First-principles data

[transition-state theory on rev-vdW-DF2//r²SCAN+rVV10] OH-terminated α-cristobalite SiO2(101) with 4.9 OH nm⁻² as single silanols, reaction O-H* + Sn(OMe)4 → O-Sn(OMe)3* + MeOH (first ligand exchange), computational cell spanning 1.63 nm^2 (remark: r2SCAN+rVV10 missed its lab check on barriers; the products lie above the transition state): log10 k for the surface reaction of the adsorbed reactant (k in s⁻¹, 100 °C) = 8.7, log10 k for the surface reaction of the adsorbed reactant (k in s⁻¹, 200 °C) = 9.5, log10 k for the surface reaction of the adsorbed reactant (k in s⁻¹, 300 °C) = 10.0, log10 k for the surface reaction of the adsorbed reactant (k in s⁻¹, 400 °C) = 10.3